Calculated properties

## α-cristobalite SiO2(101) slab bearing 4.9 single silanols (≡Si-OH) per square nanometer of surface, band of the Si-O stretch of OH bonded to Si (mixed with the bend of OH bonded to Si; motion of the slab's own bonds; 5 modes per cell) at the reacting site before the step O-SiMe3* + ZrCl4 → O-ZrCl3* + SiMe3Cl (earlier: SiMe3(NMe2) binds at O-H and loses NMe2 as HNMe2), supercell cross-section 1.6 nm²
r²SCAN+rVV10 results
remark: such values missed their lab check in r2SCAN+rVV10
harmonic wavenumber of the band's lowest mode: 894 cm-1
harmonic wavenumber of the band's highest mode: 976 cm-1

## zinc-doped ZrO2, antipolar orthorhombic phase (Pbca), 3.12% of cation sites doped, 1.56% of oxygen sites vacant as compensation, εxx = εyy = +2% referred to the polar phase's (001) plane, this phase's own lowest-energy orientation, one SQS realization, Zr31ZnO63
HSE06 on r²SCAN+rVV10 geometries results
remark: not checked against measurements
calculated band gap (counting any defect levels): 5.13 eV

## bare Ta(110) surface, ordered monolayer of the alkyne C6H10 (R-C≡CH → RCC* + ½ H2, R = butyl), coverage 4.35 molecules nm⁻², 1 per surface cell
r²SCAN+rVV10 on rev-vdW-DF2 geometries results
remark: this kind of calculation missed its lab check; such changes were mostly too negative
change in work function on coating: -1.10 eV

## an O vacancy with added N near the interface of amorphous HfO2 on amorphous In2O3, 0.0 Å into the amorphous HfO2 from interface 1
HSE06 hybrid DFT results
remark: one site in one model; the defect moves or rebonds away from this site; includes a wider rearrangement of the stack; this method missed its lab check
transition level above valence band of amorphous In2O3 (+4/+3): 1.73 eV

## amorphous indium gallium zinc oxide with an atomic ratio of In:Ga:Zn = 2:3:1, Zn atom (neighbours O at 1.91, 1.95, 2.10, 2.11 and 2.45 Å; nearest metal Ga at 2.93 Å; 3.05 Å from the defect) at interstitial H (charge +1; as a hydroxyl; nearest metals Ga at 2.5 Å, In at 2.7 Å, In at 2.9 Å, Zn at 3.1 Å and Ga at 3.1 Å)
r2SCAN meta-GGA results
remark: not checked against measurements; a learned potential made the glass; without the cell's charged background, about 0.2 eV higher per unit of positive charge; with the core hole its sign may differ
initial-state Zn 1s binding-energy shift (relative to its element's mean in the defect-free film): -0.19 eV
initial-state Zn 1s binding-energy shift (relative to the same atom without the defect): 0.26 eV

## TS3 of aqueous Si-N bond cleavage in Si(CH2SiH3)(OH)2-NHSiH3 (a SiCN cluster model) by OH⁻ with N(CH3)4⁺, 3 further explicit waters, etchant at 1 mol/L, its parts already together, associative path; at this point: Si-N breaks
ωB97M-V/SMD//B3LYP-D4 results
Si-N Wiberg bond order (bond to the leaving group): 0.19
intrinsic atomic orbital charge on the central Si: 1.79 e
intrinsic atomic orbital charge on the leaving N: -0.97 e

## N vacancy plus H close to the interface between Si3N4 and a polar face of Al0.25Ga0.75N, within Al0.25Ga0.75N at 1.4 Å from interface 1, formed by Si3N4 and the metal-polar (0001) surface of Al0.25Ga0.75N
TASK results
remark: one site in one model; the passivant doesn't stay bonded at the defect; its depth differs with its charge; the same calculation in HSE06 missed its lab check
transition level above valence band of Al0.25Ga0.75N (+2/+1): 2.32 eV
transition level above valence band of Al0.25Ga0.75N (+1/0): 2.16 eV

## isolated neutral Lu–Pb diatomic system, most stable electronic state found
scalar-relativistic r²SCAN results
energy of the next electron configuration found above the lowest (1.1 Å apart): 0.29 eV
energy of the next electron configuration found above the lowest (1.2 Å apart): 0.12 eV
energy of the next electron configuration found above the lowest (1.3 Å apart): 0.13 eV
energy of the next electron configuration found above the lowest (1.4 Å apart): 0.45 eV
energy of the next electron configuration found above the lowest (1.5 Å apart): 0.66 eV
energy of the next electron configuration found above the lowest (1.6 Å apart): 0.65 eV

## amorphous indium gallium zinc oxide with an atomic ratio of In:Ga:Zn = 2:1:3, O atom (bonded to 1 In, 1 Ga and 2 Zn; 3.12 Å from the defect) at an O vacancy holding one H (charge -1; as H on metal; the missing O was bonded to 2 In and 2 Zn; nearest metals In at 2.2 Å, In at 2.3 Å, Zn at 2.4 Å, Ga at 2.9 Å and Zn at 3.0 Å)
r2SCAN meta-GGA results
remark: such values missed their lab check; a learned potential made the glass; it may ionize in a larger cell; metals trap two of the electrons, and in HSE06 such forms are almost never as stable as charge +1
quadrupole coupling C_Q of ¹⁷O: 3.10 MHz
field-gradient asymmetry η: 0.25

## amorphous indium gallium zinc oxide with an atomic ratio of In:Ga:Zn = 4:1:1, O atom (bonded to 1 In, 1 Ga and 2 Zn at 1.83 to 2.37 Å), pristine, quenched model 5
LAK on r²SCAN geometries results
remark: such values missed their lab check; a learned potential made the glass
quadrupole coupling C_Q of ¹⁷O: 3.35 MHz

## ordered Ga0.875Al0.125As (space group F-43m, no. 216), Sn at the As position, ordered alloy, 16e Wyckoff site, 4-fold Ga coordination, average bond length 2.46 Å, chemical potentials of the pure elements
HSE06 hybrid DFT results
remark: not checked against measurements
formation energy with Fermi level in mid gap: 1.85 eV
most stable charge with Fermi level in mid gap: -1 e
formation energy with Fermi level at valence band top (charge 0): 2.17 eV
formation energy with Fermi level at valence band top (charge -1): 2.59 eV

## zinc-blende gallium monophosphide, pair made of O at the P position and a missing Ga atom, q = -1, S = 1/2, approximately C1 symmetry
DD-PBE0 on HSE06 geometries results
net spin on all the Ga atoms: 0.12 electrons
net spin on all the O atoms: 0.00 electrons
net spin on all the P atoms: 0.88 electrons